First-principles data

Formula	System	Functional	Remark	Quadrupole coupling eQVzz/h of ²⁷Al [MHz]	Net spin on the atom (in its Voronoi cell) [electrons]
alpha-Al2O3	Cu_Al center, charge -1, spin 1/2, about C1 symmetry, nucleus: Al with 6 O at 1.84 to 2.00 Å, 2.77 Å from the atom with the most spin	r2SCAN on HSE06 geometries	-	1.72	-0.001
wurtzite AlN	Ge_Al center, charge 0, spin 1/2, about Cs symmetry, nucleus: Al with 4 N at 1.89 to 1.91 Å, 2.94 Å from the atom with the most spin, mean of 2 alike	DD-PBE0 on HSE06 geometries	this charge is never the stable one	-1.86	0.027